* Ti3Ta5Ru8 (No. 221): PBE G 37.5 GPa, tensile modulus 107 GPa
* cubic perovskite RbPbCl3: PBE density ρ 3.56 g cm⁻³, E_hull (compound itself excluded from the hull) 40 meV/atom, crystal binding energy relative to isolated atoms 3.11 eV atom⁻¹